First-principles data

crystal	case	theory	remark	result
an O vacancy near the interface of GeO2 on Ge(001)	0.6 Å into the amorphous GeO2 from interface 1, total charge 0, reaction: Ge-Ge + HF → Ge-F + H-Ge	RPBE	one path at one site in one model; the bonds that change differ from those named; may include a change elsewhere in the stack; the products have a lower arrangement; not checked against measurements	backward barrier 1.16 eV; energy change of the reaction (products minus reactants) -0.44 eV
SiO2 on Si(001) (model 2)	Si dangling bond (backed by three Si, a centre of the Pb family) near the interface, 1.2 Å into the Si from interface 2, total charge 0, reaction: Si-H + HF → Si-F + H2	RPBE	one path at one site in one model; the products have a lower arrangement; not checked against measurements	backward barrier 1.72 eV; energy change of the reaction (products minus reactants) -0.27 eV
SiO2/Si0.5Ge0.5(001) strained to Si	Si dangling bond (backed by two Si and one Ge, a centre of the Pb family) near the interface, 0.9 Å into the Si0.5Ge0.5 from interface 1, total charge +1, reaction: Si-H + H on an anion → bare Si + H2	HSE06	one path at one site in one model; this method missed its lab check	backward barrier 0.20 eV
a Si dangling bond (backed by three N) near the interface of Si3N4 on the polar faces of Al0.25Ga0.75N	1.0 Å into the amorphous Si3N4 from interface 2, the N face, (000-1), of Al0.25Ga0.75N against Si3N4, total charge +1, reaction: Si-H + H on an anion → bare Si + H2	r2SCAN	one path at one site in one model; the end is hardly a minimum; not checked against measurements	backward barrier 0.02 eV; energy change of the reaction (products minus reactants) 1.82 eV
Si3≡Si• dangling bond near the Al2O3/Si(001) interface	0.9 Å into the Si from interface 1, the upper (001) face of Si against Al2O3, total charge 0, reaction: Si• + H2O → Si-OH + H	r2SCAN+rVV10	one path at one site in one model; the bonds that change differ from those named; the released atom ends up bonded, not free; not checked against measurements	backward barrier 1.96 eV
a regular O atom near the interface of amorphous Al2O3 on amorphous InGaZnO4	3.8 Å into the amorphous InGaZnO4 from interface 1, total charge +1, reaction: O-H → H on another O, sought towards the channel's middle	HSE06	one path at one site in one model; not checked against measurements	backward barrier 1.16 eV
a regular Zr-O bond near the interface of amorphous ZrO2 on amorphous SiO2	2.1 Å into the amorphous ZrO2 from interface 1, total charge 0, reaction: Zr-O + H2O → Zr-OH + H-O	RPBE	one path at one site in one model; the bonds that change differ from those named; an end point may not be fully relaxed; may include a change elsewhere in the stack; more than one step, with one saddle converged; the path dips below its end; not checked against measurements	backward barrier 0.48 eV
regular Hf-O bond near the interface of amorphous HfO2 on monolayer WSe2	2.4 Å into the amorphous HfO2 from interface 1, total charge 0, reaction: Hf-O + H2O → Hf-OH + H-O	RPBE	one path at one site in one model; the end is hardly a minimum; the products have a lower arrangement; not checked against measurements	backward barrier 0.04 eV; energy change of the reaction (products minus reactants) 0.97 eV
a Si dangling bond (backed by three O) near the interface of SiO2 on Si0.75Ge0.25(001) strained to Si	3.6 Å into the amorphous SiO2 from interface 2, total charge 0, reaction: Si-H + HF → Si-F + H2	r2SCAN	one path at one site in one model; the products have a lower arrangement; not checked against measurements	backward barrier 2.57 eV; energy change of the reaction (products minus reactants) -0.96 eV
bare monoclinic HfO2(-111)	ligand transfer O* + BF3 → O-BF2* + F*, which hands F to a top Hf atom (originally bonded to 6 O), 1.31 nm² cell	ωB97M-V//r2SCAN+rVV10	not checked against measurements; a higher saddle may lie on the way; the saddle covers only a later part of the step; the saddle covers only part of the step	barrier height for the reverse reaction 0.01 eV
a Ge dangling bond (backed by two Ge and one Si) near the interface of SiO2 on relaxed Si0.25Ge0.75(001)	0.5 Å into the Si0.25Ge0.75 from interface 2, total charge 0, reaction: Ge• + H2 → Ge-H + H	r2SCAN	one path at one site in one model; the released atom ends up bonded, not free; the same calculation in HSE06 missed its lab check	backward barrier 0.92 eV
regular Ga-O bond near the interface of amorphous Al2O3 on β-Ga2O3(-201)	1.8 Å into the β-Ga2O3 from interface 1, total charge 0, reaction: Ga-O + H2 → Ga-H + H-O	RPBE	one path at one site in one model; an end point may not be fully relaxed; the products have a lower arrangement; not checked against measurements	backward barrier 0.18 eV